Bi$_2$CuO$_4$(100) slab (space group I4/mmm), thickness t = 9.8 Å; HISS (remark: doubtful: it includes the strain energy of another functional's geometry); surface energy 0.65 J m-2
NbPtS$_3$Se (space group Pm), neutral V$_{Pt}$ center, 24-site supercell; DFT (LDA); density of states N(E) averaged over approximately E$_F$ ± 0.4 eV 0.176 states/eV per atom